wurtzite ZnO (space group P63mc), Cr on Zn's site, charge +1, spin 3/2, about Cs symmetry, nucleus: Zn with 4 O at 1.95 to 2.05 Å, 3.21 Å from the atom with the most spin; PBEsol on HSE06 geometries; quadrupole coupling eQVzz/h of ⁶⁷Zn: 16.5 MHz; net spin on the atom (in its Voronoi cell): 0.004 electrons